DFT results

Task: estimate the DFT-HSE06 result for the Ca2NbN3 (110) surface (space group No. 15) (thickness t = 10.8 Å).
Answer: average distance from each atom to its closest neighbor 2.073 angstrom, extent of the slab's atomic coordinates along the surface normal 9.821 angstrom and separation of the closest pair of atoms 1.877 angstrom

Task: estimate the HSE03 result for the Pd2Al (001) surface (space group No. 62) (thickness t = 3.9 Å) (remark: doubtful).
Answer: work function 4.50 eV

Task: estimate the DFT-r2SCAN result for a neutral magnesium antisite on the hafnium site in MgY2HfO6 (space group No. 146) (pure-element reservoirs, 40-atom supercell) (remark: doubtful).
Answer: energy of formation 8.12 eV

Task: estimate the r2SCAN+D3(BJ) result for a sheet of Sb6STe8 (space group Cm) (2 layers).
Answer: energy of cleavage 0.33 J/m²